Calculated properties

| formula | symmetry | functional | enthalpy of formation [eV atom⁻¹] |
|---|---|---|---|
| Mn6SiO8 | I-4, No. 82 | r²SCAN+U | -2.05 |
| Ir5SrGe3 | P2_1/m, No. 11 | r2SCAN meta-GGA | -0.40 |
| TiZn2Sr2N4 | P-3m1, No. 164 | r2SCAN meta-GGA | -0.68 |
| GeTeSe | Pbcn, No. 60 | r²SCAN+rVV10 | -0.16 |